Q: What does r2SCAN+rVV10 give for NH3 adsorbed on a full inhibitor layer of (dimethylamino)trimethylsilane (bound by SiMe3(NMe2) + H* → SiC3H9* + C2H7N; 2.8 per nm²) on amorphous SiO2 with 4.1 OH per nm² (1.45 nm² cell) (remark: one patch of a glass that a learned potential made; the slab has a lower form)?
A: The change in the cell's dipole moment on adsorption (positive if its positive end points outward) is -0.10 e Å, the zero-point correction to the adsorption energy is 0.07 eV and the harmonic entropy of adsorption (250 °C, 1 bar) is -122 J/(mol K).

Task: estimate the r2SCAN+rVV10 result for bis(ethylcyclopentadienyl)ruthenium adsorbed on H-covered Ru(0001) (1 ML, fcc sites) (1.01 nm² supercell).
Answer: change in the cell's dipole moment on adsorption (positive if its positive end points outward) 0.31 e Å, change in work function on adsorption -0.56 eV, zero-point correction to the adsorption energy -0.02 eV and harmonic entropy of adsorption (250 °C, 1 bar) -172 J/(mol K)

Task: estimate the r2SCAN+rVV10 result for H2 adsorbed on a full inhibitor layer of benzenethiol (bound by PhSH + NH2* → C6H5S* + NH3; 3.4 per nm²) on amorphous Si$_{3}$N$_{4}$ film surface with NH$_{2}$ and NH site densities of 4.3 and 4.3 nm⁻², respectively (1.16 nm² supercell) (remark: one patch of a glass that a learned potential made; the slab has a lower form).
Answer: change in the cell's dipole moment on adsorption (positive if its positive end points outward) -0.01 e Å, zero-point correction to the adsorption energy 0.05 eV and harmonic entropy of adsorption (250 °C, 1 bar) -70 J/(mol K)